Simulation summary

Crystal; Space group; Functional; Remark; Result
CdSn3O4; #99; PBE0@PBE; -; computed electronic band gap 1.6 eV
MnCrP2; P-3m1; PET-OMat-S (machine-learned potential); -; bulk modulus K 153 GPa
ordered Sn0.5Si0.5O2; #4; SCAN; doubtful: it includes the strain energy of another functional's geometry; formation energy -2.2 eV per atom
GaAl3N4; P-4m2; PBEsol+D3(BJ); without LO-TO splitting; highest-frequency Γ mode without LO–TO splitting 828 cm^-1